With PBEsol+SOC, we obtain for Mn2CuGaN (P4/mmm) (remark: not the ground state) a density of states N(E) averaged over approximately EF ± 0.2 eV of 0.717 states/eV per atom, a largest local magnetic moment (spin contribution) of 2.762 Bohr magnetons and a largest magnitude of the atomic orbital moment μL of 0.035 Bohr magnetons.